First-principles data

rigid-ion Morse (force field) predicts that Ba2 O6 Sn1 Ti1 (P4/mmm, no. 123) (uniaxial [001] strain of +3%, laterally clamped) has an elastic strain energy of 8.361 meV/atom and an axial stress under uniaxial loading (tensile positive) of 6.329 GPa.
PBEsol gives Fe1 Hf2 Ni1 O6 (R3, no. 146) (biaxially strained by +4.5% in the (0001) plane, cell otherwise fixed) (remark: doubtful) an elastic strain energy of 66.00 meV/atom.
PET-OMAD-S (machine-learned potential) predicts that Ge2 Si4 W3 (I4/mmm, no. 139) (biaxially strained by +2.25% in the (001) plane, cell otherwise fixed) has an elastic strain energy of 20.33 meV/atom and a ⟨σ∥⟩ (tension positive) of 9.927 GPa.
PBE predicts that a sheet of cadmium(II) fluoride (in-plane εxx = εyy = +2%) has an elastic strain energy of 4.949 meV/atom and an average in-plane stress (tensile positive) of 1.136 N/m.